When In2Al2PAs3 [P-4m2] (+2% biaxial strain in the (110) plane, other dimensions held) is calculated with r2SCAN meta-GGA (remark: without LO-TO splitting), the highest zone-center phonon frequency is 362 cm-1.